TiAuAl (P-6m2); PBEsol (remark: without LO-TO splitting); top optical phonon: 341 cm⁻¹
MoAl5 (R-3c), point defect Li(Mo), 1 in 8; AM05; density of states within about 0.4 eV of the Fermi level: 0.301 states/eV per atom
ordered Ta0.25Nb0.75Co2Al (Pm-3m); PBEsol; density: 8.444 g/cm³; mean distance to the nearest neighbour: 2.548 Å; lattice constant a: 5.890 Å; mean distance from Nb to its 8 nearest neighbours: 2.552 Å; mean distance from Ta to its 8 nearest neighbours: 2.546 Å
In2Si2O7 (Fd-3m), Ir substituting for In, 1 in 8; B1WC; calculated widest gap near the Fermi level: 2.594 eV; calculated gap between filled and empty levels: 2.594 eV
CaSnO3 (R-3), Ta substituting for Sn, 1 in 6; r2SCAN; lattice constant a: 5.540 Å; lattice constant c: 15.17 Å; mean distance from the doped site to its 6 nearest neighbours: 2.013 Å; change in volume per atom: 0.498 %
MoSi2-type Cr2Al, point defect Ni(Al), 11.1% Ni; LDA; density of states within about 0.4 eV of the Fermi level: 0.854 states/eV per atom
Cu3BiS4 (I-42m), neutral point defect V(Bi), 32-atom cell; r2SCAN; density of states within about 0.4 eV of the Fermi level: 0.697 states/eV per atom
AuBi2F12 (P-1), free-standing 2D crystal, 1 layer; rVV10; cleavage energy: 0.39 J/m²
SrPdRuGe2 (I-4m2), (100) surface, 8.4 Å film; LDA (VWN); calculated band gap: 0.00 eV
TiTaGe (P31m); sX-LDA; density of states within about 0.4 eV of the Fermi level: 0.618 states/eV per atom
rock-salt InP (Fm-3m); PBEsol; density of states within about 0.4 eV of the Fermi level: 0.449 states/eV per atom
AuZn4Ga (P4/mmm), point defect Ge(Ga), 1 in 4; r²SCAN-L (remark: doubtful: it includes the strain energy of another functional's geometry); substitution energy: 0.39 eV
YRhGa (Pnma), neutral point defect V(Ga), 24-atom cell; r2SCAN; mean outward shift of the defect site's first shell of neighbours: 0.068 Å; largest shift of a host atom: 0.241 Å
IrPt2AgO6 (R3); HISS+SOC; volume: 11.3 Å³ per atom
ordered In0.25Ga0.75Se, neutral point defect V(In) in a sheet, 32-atom cell, from the pure elements; LDA (remark: doubtful: it includes the strain energy of another functional's geometry); defect formation energy: 2.47 eV
Mg2Rh (001) (Cmcm), 13.4 Å film; HISS; density of states within about 0.2 eV of the Fermi level: 0.271 states/eV per atom
Zr6RuInSi (P-6); WC (remark: doubtful: it includes the strain energy of another functional's geometry); energy of mixing from Zr6RuSi2 and Zr6RuIn2 in the P-62m structure: -9.369 meV/atom
HfNbO4 (P-42_1m), neutral point defect V(Hf), 24-atom cell; r2SCAN; mean outward shift of the defect site's first shell of neighbours: 0.174 Å; largest shift of a host atom: 0.260 Å
Pt3Pd3GeSi2 (P3), neutral Pt vacancy, 27-atom cell; r²SCAN+SOC; density of states within about 0.4 eV of the Fermi level: 0.234 states/eV per atom
V4CrFe3 (P4/mmm), neutral point defect Cr(V) (8-fold site), 32-atom cell; r2SCAN (remark: doubtful); density of states within about 0.4 eV of the Fermi level: 0.619 states/eV per atom; spin polarisation near the Fermi level: 9.05 %; net spin moment of the cell: 12.98 μB; largest spin moment on one atom: 2.524 μB
HfTiSi (100) (P4/nmm), 11.2 Å film; AM05 (remark: doubtful: it includes the strain energy of another functional's geometry); surface energy: 2.57 J/m²
AgCu5 (Amm2); r²SCAN+D3(BJ); density of states within about 0.2 eV of the Fermi level: 0.302 states/eV per atom
KSnFBr2 (P2_1/m), free-standing 2D crystal, 1 layer; r²SCAN+D3(BJ); energy of formation: -1.87 eV per atom
CdHg5SeTe5 (P1), neutral point defect V(Te) (site 1 of 5), 24-atom cell, from the pure elements; PET-OMAD-S (machine-learned potential); defect formation energy: 1.42 eV